amorphous oxide of In and Zn in the atomic ratio 1:3, H atom (of a hydroxyl; nearest O at 0.993 and 1.64 Å; its O has Zn at 2.02 Å (which has 4 O), In at 2.23 Å (6 O), In at 2.50 Å (6 O)) at interstitial H (charge +1; as a hydroxyl; nearest metals Zn at 2.1 Å, Zn at 2.4 Å, In at 2.6 Å, In at 2.7 Å and Zn at 2.7 Å)
functional: HSE06 on r2SCAN geometries
remark: such values missed their lab check, which had only other elements; a learned potential made the glass; includes a lasting rearrangement of the glass
²H C_Q: 0.202 MHz
EFG asymmetry parameter η: 0.04

amorphous In-Ga-Zn oxide (In:Ga:Zn = 2:1:1), H atom (neighbours In at 1.80 Å (which has 4 O); nearest O at 2.52 and 2.69 Å) at an O vacancy holding one H (charge +1; as H on metal; the missing O was bonded to 3 In and 1 Zn; nearest metals In at 1.9 Å, In at 2.5 Å, Zn at 2.6 Å, In at 2.7 Å and In at 3.3 Å)
functional: HSE06 on r2SCAN geometries
remark: such values missed their lab check, which had only other elements; a learned potential made the glass; includes a lasting rearrangement of the glass
²H C_Q: 0.044 MHz
EFG asymmetry parameter η: 0.41

amorphous In-Ga-Zn-O (In:Ga:Zn = 3:1:2), H atom (neighbours In at 1.96 Å (which has 5 O), In at 2.00 Å (5 O); nearest O at 2.73 and 2.89 Å) at an O vacancy holding one H (charge -1; as H on metal; the missing O was bonded to 3 In; nearest metals In at 1.5 Å, In at 2.2 Å, Ga at 2.5 Å, In at 2.7 Å and In at 3.5 Å)
functional: LAK on r2SCAN geometries
remark: such values missed their lab check, which had only other elements; a learned potential made the glass; it may ionize in a larger cell; metals trap two of the electrons, and in HSE06 such forms are almost never as stable as charge +1; includes a lasting rearrangement of the glass
²H C_Q: 0.055 MHz
EFG asymmetry parameter η: 0.12

amorphous InGaZnO4 (cooled at 270 K/ps), H atom (of a hydroxyl; nearest O at 1.001 and 1.74 Å; its O has Ga at 1.88 Å (which has 4 O), In at 2.24 Å (6 O), Zn at 2.25 Å (5 O)) at interstitial H (charge +1; as a hydroxyl; nearest metals Ga at 2.3 Å, Ga at 2.7 Å, Zn at 2.7 Å, In at 2.8 Å and Zn at 3.0 Å)
functional: LAK on r2SCAN geometries
remark: such values missed their lab check, which had only other elements; a learned potential made the glass
²H C_Q: 0.193 MHz
EFG asymmetry parameter η: 0.11

amorphous In-Ga-Zn-O (In:Ga:Zn = 2:2:1), H atom (of a hydroxyl; nearest O at 0.987 and 1.94 Å; its O has Ga at 1.97 Å (which has 5 O), Zn at 2.08 Å (4 O), In at 2.32 Å (3 O)) at interstitial H (charge -1; as a hydroxyl; nearest metals Ga at 2.4 Å, Zn at 2.4 Å, Ga at 2.6 Å, In at 2.8 Å and Zn at 2.9 Å)
functional: HSE06 on r2SCAN geometries
remark: such values missed their lab check, which had only other elements; a learned potential made the glass; it may ionize in a larger cell; metals trap two of the electrons, and in HSE06 such forms are almost never as stable as charge +1
²H C_Q: 0.232 MHz
EFG asymmetry parameter η: 0.08

amorphous In-Ga-Zn-O (In:Ga:Zn = 1:3:2), H atom (of a hydroxyl; nearest O at 0.981 and 1.85 Å; its O has Zn at 1.99 Å (which has 4 O), Ga at 2.10 Å (5 O)) at interstitial H (charge -1; as a hydroxyl; nearest metals Zn at 2.3 Å, Ga at 2.4 Å, Ga at 2.4 Å, In at 2.8 Å and In at 3.2 Å)
functional: LAK on r2SCAN geometries
remark: such values missed their lab check, which had only other elements; a learned potential made the glass; metals trap two of the electrons, and in HSE06 such forms are almost never as stable as charge +1; includes a lasting rearrangement of the glass
²H C_Q: 0.240 MHz
EFG asymmetry parameter η: 0.09

amorphous In-Ga-Zn-O (In:Ga:Zn = 1:2:1), H atom (neighbours Ga at 1.58 Å (which has 3 O), Zn at 2.05 Å (4 O); nearest O at 2.40 and 2.52 Å) at interstitial H (charge -1; as H on metal; nearest metals Ga at 1.6 Å, Zn at 2.1 Å, Ga at 2.7 Å, Ga at 3.1 Å and Ga at 3.2 Å)
functional: HSE06 on r2SCAN geometries
remark: such values missed their lab check, which had only other elements; a learned potential made the glass; usually not the lowest form at this charge; includes a lasting rearrangement of the glass
²H C_Q: 0.073 MHz
EFG asymmetry parameter η: 0.21

amorphous oxide of In and Ga in the atomic ratio 3:1, H atom (neighbours Ga at 1.54 Å (which has 3 O); nearest O at 2.46 and 2.63 Å) at interstitial H (charge -1; as H on metal; nearest metals Ga at 1.5 Å, Ga at 3.0 Å, In at 3.0 Å, Ga at 3.1 Å and Ga at 3.2 Å)
functional: r²SCAN
remark: such values missed their lab check, which had only other elements; a learned potential made the glass; usually not the lowest form at this charge
²H C_Q: 0.084 MHz
EFG asymmetry parameter η: 0.03

amorphous In-Ga-Zn oxide (In:Ga:Zn = 10:1:1), H atom (neighbours In at 1.81 Å (which has 4 O), In at 2.14 Å (5 O), In at 2.38 Å (5 O); nearest O at 2.43 and 2.78 Å) at an O vacancy holding one H (charge -1; as H on metal; the missing O was bonded to 4 In; nearest metals In at 2.2 Å, In at 2.2 Å, In at 2.2 Å, In at 2.3 Å and In at 3.6 Å)
functional: HSE06 on r2SCAN geometries
remark: such values missed their lab check, which had only other elements; a learned potential made the glass; it may ionize in a larger cell; metals trap two of the electrons, and in HSE06 such forms are almost never as stable as charge +1
²H C_Q: 0.055 MHz
EFG asymmetry parameter η: 0.30

amorphous In-Zn oxide (In:Zn = 1:1), H atom (of a hydroxyl; nearest O at 0.976 and 2.06 Å; its O has Zn at 1.96 Å (which has 5 O), Zn at 2.05 Å (4 O), In at 2.25 Å (5 O)) at interstitial H (charge +1; as a hydroxyl; nearest metals Zn at 2.3 Å, Zn at 2.5 Å, In at 2.7 Å, Zn at 2.7 Å and In at 2.9 Å)
functional: r²SCAN
remark: such values missed their lab check, which had only other elements; a learned potential made the glass; includes a lasting rearrangement of the glass
²H C_Q: 0.265 MHz
EFG asymmetry parameter η: 0.02

amorphous oxide of Ga and Zn in the atomic ratio 2:1, H atom (neighbours Ga at 1.55 Å (which has 3 O); nearest O at 2.64 and 2.69 Å; H at 2.20 Å) at an O vacancy holding two H (charge 0; as two H on metals; the missing O was bonded to 3 Ga; nearest metals Ga at 1.9 Å, Ga at 2.0 Å, Ga at 2.4 Å, Ga at 3.3 Å and Ga at 3.4 Å)
functional: r²SCAN
remark: such values missed their lab check, which had only other elements; a learned potential made the glass
²H C_Q: 0.077 MHz
EFG asymmetry parameter η: 0.10

amorphous oxide of In and Zn in the atomic ratio 1:5, H atom (neighbours Zn at 1.66 Å (which has 3 O), Zn at 1.67 Å (3 O); nearest O at 2.29 and 2.61 Å) at interstitial H (charge -1; as H on metal; nearest metals Zn at 1.7 Å, Zn at 1.7 Å, In at 2.7 Å, In at 3.0 Å and Zn at 3.0 Å)
functional: LAK on r2SCAN geometries
remark: such values missed their lab check, which had only other elements; a learned potential made the glass; usually not the lowest form at this charge
²H C_Q: 0.067 MHz
EFG asymmetry parameter η: 0.46